Computed values

HfMnSi in Pnma, (001) surface, ending in Mn over Si by r2SCAN -> work function 4.14 eV
BaMn<sub>2</sub>O(PO<sub>4</sub>)<sub>2</sub> in C2, no. 5 by r²SCAN+U -> computed band gap 1.77 eV
Sc<sub>2</sub>In<sub>4</sub>O<sub>9</sub> in P-3c1, no. 165, interstitial indium (In<sub>i</sub>), in the growth limit that most favours this defect by r²SCAN with HSE06 band edges (remark: further charges may be stable) -> formation energy with Fermi level at valence band top (charge +3) -5.44 eV
Cu2CdSnTe2S2 in Fmm2, F on Te's site by r²SCAN+rVV10 with HSE06 band edges -> transition level above valence band (+1/-1) 0.23 eV, transition level below conduction band (+1/-1) 0.33 eV
FeCo3 in Fm-3m, dilute As solute by r2SCAN (remark: it replaces Co; with a chemical potential of 0.0 eV for the replaced atom) -> heat of solution from its element -0.05 eV
ZnTe, sulfur hopping between interstitial positions, q = -2 by r2SCAN (remark: this method missed its lab check) -> migration barrier (in all three dimensions) 1.05 eV
BaZrGeO<sub>5</sub> in C2/c, no. 15, (100) facet, terminated by O over O and BaZrGeO, from the bulk band edges by r2SCAN -> ionization potential 6.45 eV
SrTiSi<sub>3</sub>O<sub>9</sub> in P-6c2, no. 188, (0001) facet, terminated by half a layer of SrTi over 3 O, from the bulk band edges by r2SCAN -> ionization potential 4.11 eV
2H-WS2 in P63/mmc, W vacancy by HSE06 -> net spin moment (charge 0) 0 μB, net spin moment (charge -1) 1 μB
ilmenite CoTiO<sub>3</sub>, neutral oxygen vacancy defect (Vac<sub>O</sub>), O-rich by r²SCAN+U -> formation energy 5.80 eV
monoclinic Gd<sub>2</sub>MoO<sub>6</sub>, (010) facet, terminated by 2 O over 2 O, 2 O and 3 Gd, from the bulk band edges by HSE06 -> electron affinity 4.23 eV
Chevrel phase YbMo<sub>6</sub>Se<sub>8</sub>, (11-20) facet, terminated by half a layer of Se over half a layer of Se and Mo by r2SCAN -> tensile surface stress averaged over directions 1.0 N/m